FeMnLa$_{2}$O$_{6}$ [R$\bar{3}$]
functional: PBEsol+DMFT
maximum dynamically screened moment of a d shell in the paramagnetic state: 3.700 μB
largest instantaneous d-shell magnetic moment: 3.742 μB

Cu$_{2}$AgIr [Pmm2]
functional: DFT (LDA)
electronic density of states near the Fermi level (within about 0.2 eV): 0.755 states/eV per atom
mean magnitude of the group velocity on the Fermi surface: 3.486 10⁵ m/s
free-carrier plasma energy averaged over all directions: 5.322 eV
product of resistivity and electron mean free path, averaged over directions: 8.788 10⁻¹⁶ Ω m²

ordered Ge$_{0.5}$Si$_{0.5}$C [P$\bar{4}$m2]
functional: evGW0@PBEsol
calculated minimum direct band gap: 2.672 eV

InGa3As3Sb [P3m1]
functional: hybrid DFT (HSE06)
min. optical phonon freq. at Γ (imag. as negative): 41.49 cm^-1

Zr$_{2}$HfSc [P4/mmm]
functional: DFT-PBEsol
min. optical phonon freq. at Γ (imag. as negative): 111.3 cm^-1
ρ$_{ab}$ (phonon-limited, 300 K): 44.56 μΩ-cm
c-axis ρ$_{e}$-ph at 300 K: 50.18 μΩ-cm
electron-phonon interaction constant lambda: 1.167
mean free path of electrons at 300 K: 2.026 nm

SnMgO$_{2}$ [I4mm]
functional: rVV10
remark: without LO-TO splitting
top zone-centre optical mode: 551 cm^-1

Ga$_{2}$AlNa$_{3}$O$_{6}$ [C2/m]
functional: OFR2
calculated minimum direct band gap: 4.014 eV

SnIn$_{2}$STe$_{2}$ [P3m1]
functional: PET-MAD-S 1.6 (machine-learned potential)
ΔH$_{f}$: -0.39 eV/atom

ordered InP$_{0.8}$Sb$_{0.2}$ [I$\bar{4}$m2], ε$_{biax}$ = -1% in the (001) plane
functional: GFN1-xTB (tight binding)
total energy per atom referenced to zero strain: 1.278 meV per atom
average of the two in-plane principal stresses (tension taken as positive): -0.698 GPa

BiCsS$_{2}$ [R3m]
functional: DFT (r2SCAN)
average ε$_{∞}$: 6.942
long-wavelength index of refraction (isotropic average): 2.635

SrZn2As2 [I4/mmm]
functional: DFT-PBEsol
electronic density of states near the Fermi level (within about 0.2 eV): 0.031 states/eV per atom

B$_{2}$NAs [Pmn2$_{1}$]
functional: DFT (r2SCAN)
ΔH$_{f}$: -0.01 eV/atom

AlPdF$_{6}$ [C2/m]
functional: hybrid DFT (HSE06)
remark: doubtful: it includes the strain energy of another functional's geometry
ΔH$_{f}$: -2.33 eV/atom

Rb2KNbO4 [I-42m]
functional: TM
hole conductivity effective mass (directional harmonic mean): 3.205 m₀

ilmenite-type zinc metasilicate, pressure: 5 GPa
functional: DFT (r2SCAN)
min. optical phonon freq. at Γ (imag. as negative): 157.3 cm^-1
average ε$_{∞}$: 3.513
long-wavelength index of refraction (isotropic average): 1.874
birefringence Δn (n$_{e}$ − n$_{o}$): 0.021
lab value: ZnSiO3 (amorphous) at ambient pressure: refractive index = 1.65 (at 589 nm)

RhV$_{6}$Si [Pm$\bar{3}$]
functional: PET-OMat-S (machine-learned potential)
B$_{0}$: 197 GPa